In experiments on MoN (P63mc), a = 5.725, c = 5.608 Å (hexagonal, superstructure cell with doubled axes). Within revTPSS, δ-MoN (P63mc) is found to have a unit-cell parameter a of 5.699 Å and a lattice parameter c of 5.668 Å.
When Hf (P63/mmc) is measured, a = 3.206, c = 5.087 Å (hexagonal). alpha-Hf was studied in HSE06, where its unit-cell parameter a equals 3.220 Å and its lattice parameter c equals 5.073 Å.